DFT results

Si0.5Ge0.5(100)-(2×1):H, one H per dimer atom, with an added O areal density of 19.6 nm⁻², recoil ejection of H from the surface, kick along the outward normal to the H atom, which has 1 H-O bond to the surface and lies 0.63 Å below the highest atom, 1.22 nm² cell at 0 K, one trajectory after a recoil of 5.672 eV; r2SCAN molecular dynamics; kinetic energy of the H along the normal (at 1.78 fs) 3.24 eV; kinetic energy of the H along the normal (at 4.49 fs) 0.99 eV; kinetic energy of the H along the normal (at 9.72 fs) 0.33 eV; kinetic energy of the H along the normal (at 16.61 fs) 0.22 eV